DFT results

[r2SCAN on r2SCAN+rVV10 geometries] α-cristobalite SiO2 (101) with silanol number αOH = 4.9 nm⁻² (single silanols), adsorbed product of the step O-MoCl4* + BEt3 → O-MoEtCl3* + BEt2Cl (earlier: MoCl5 binds at O-H and loses Cl as HCl), surface coverage 0.61 nm⁻² (remark: the product may have lower forms): change in the vacuum energy level from the adsorbate-free to the adsorbate-covered surface = -0.11 eV
[r2SCAN on r2SCAN+rVV10 geometries] bare Si(100), with buckled dimers (p(2×2)), reacted N2H4 (split into 2 × NH2 (on Si)), coverage 0.85 per nm² (remark: other products may be lower): change in the vacuum energy level from the adsorbate-free to the adsorbate-covered surface = -0.57 eV
[r2SCAN on r2SCAN+rVV10 geometries] hydroxyl-covered (0001) face of alpha-Al2O3 bearing 15.3 bridged OH groups per square nanometre, intact adsorbed GaCl, surface coverage 0.73 nm⁻² (remark: partly dissociated, with a bond stretched by over 18%): change in the vacuum energy level from the adsorbate-free to the adsorbate-covered surface = 1.15 eV
[r2SCAN on r2SCAN+rVV10 geometries] clean (10-10) surface of AlN, intact adsorbed AlCl3, surface coverage 1.08 nm⁻² (remark: at best metastable, as a reacted form is lower): change in the vacuum energy level from the adsorbate-free to the adsorbate-covered surface = 0.51 eV